Calculated properties

r2SCAN+rVV10 gives monoclinic Ba2GeS5 (Cm) an elastic modulus c44 of 10.4 GPa, an elastic modulus c55 of 11.5 GPa, an elastic modulus c66 of 14.2 GPa, an elastic modulus c15 of -2.3 GPa, an elastic modulus c25 of -1.6 GPa and an elastic modulus c35 of 10.1 GPa.
r2SCAN meta-GGA gives tetragonal Zr2Pd2In (P42/mnm) an elastic modulus c11 of 198 GPa, an elastic modulus c12 of 111 GPa, an elastic modulus c13 of 106 GPa, an elastic modulus c33 of 205 GPa, an elastic modulus c44 of 41.6 GPa and an elastic modulus c66 of 58.2 GPa.
r2SCAN meta-GGA gives orthorhombic MgCoSn (Pnma) an elastic modulus c11 of 143 GPa, an elastic modulus c12 of 54.2 GPa, an elastic modulus c13 of 59.6 GPa, an elastic modulus c22 of 127 GPa, an elastic modulus c23 of 21.9 GPa and an elastic modulus c33 of 117 GPa.
r2SCAN meta-GGA gives cubic Sc4NiCu (F-43m) an elastic modulus c11 of 120 GPa, an elastic modulus c12 of 61.0 GPa and an elastic modulus c44 of 23.0 GPa.
r2SCAN meta-GGA gives SrCo2Ga5 (Immm) an elastic modulus c44 of 31.1 GPa, an elastic modulus c55 of 39.2 GPa and an elastic modulus c66 of 57.9 GPa.
r2SCAN meta-GGA gives hexagonal Y2ZrIr3 (P63/mmc) an elastic modulus c11 of 262 GPa, an elastic modulus c12 of 87.1 GPa, an elastic modulus c13 of 119 GPa, an elastic modulus c33 of 286 GPa and an elastic modulus c44 of 19.6 GPa.
r2SCAN meta-GGA gives rhombohedral Be2(BO3)F (R-3c) an elastic modulus c11 of 346 GPa, an elastic modulus c12 of 100 GPa, an elastic modulus c13 of 58.0 GPa, an elastic modulus c33 of 159 GPa, an elastic modulus c44 of 20.7 GPa and an elastic modulus c14 of 7.4 GPa.
r2SCAN meta-GGA predicts that tetragonal Ba5Si3F (I4/mcm) has an elastic modulus c11 of 55.9 GPa, an elastic modulus c12 of 18.8 GPa, an elastic modulus c13 of 19.9 GPa, an elastic modulus c33 of 46.5 GPa, an elastic modulus c44 of 21.6 GPa and an elastic modulus c66 of 13.4 GPa.